Simulation summary

crystal, symmetry, system, functional, volume [Å³/atom]
InNb5, P4/mmm, -, PET-OMat-S (machine-learned potential), 18.9
SrCsAs, P4/nmm, -, BEEF-vdW, 43.2
ordered In0.5Al0.5Sb, Pmm2, -, PET-OMAD-S (machine-learned potential), 31.7
PuCs2BrCl5, Cm, -, PET-OMat-S (machine-learned potential), 36.3
MgAgAs-type PtTiGe, -, "(001) biaxial strain, ε = -1.6%", HSE06, 17.2
Cs2SeI4, I4/mmm, -, r²SCAN, 52.8
InK2Br5, C2, -, PET-MAD-S 1.6 (machine-learned potential), 39.8
Zn3Cd2S2Se3, Imm2, -0.75% strain applied along the [010] axis, Stillinger-Weber (force field), 23.3
AlB3N4, P-4m2, +1.5% strain applied along the [110] axis, vdW-DF3-opt1, 7.0
NbTa2C3, P4/nmm, -, HSE06, 11.0
AlGa2InO6, R-3, -, GGA-PBEsol, 10.5
Hf2SrBaO6, R3, at 10 GPa, optB88-vdW, 14.4